DFT results

crystal; system; method; remark; e33 piezoelectric coefficient [C/m²]; e31 piezoelectric coefficient [C/m²]; e32 piezoelectric coefficient [C/m²]; e15 piezoelectric coefficient [C/m²]; e24 piezoelectric coefficient [C/m²]
La/F co-substituted polar orthorhombic Hf0.5Zr0.5O2, La at 3.12% of the cation sublattice and F at 1.56% of the anion sublattice; 0 GPa, Zr16Hf15LaO63F quasirandom supercell, single configuration, single domain, 1-axis on the long axis, 3-axis on the polarization vector as defined from cubic fluorite; r2SCAN meta-GGA; not checked against measurements; -1.45; -1.98; -1.65; -0.32; 0.69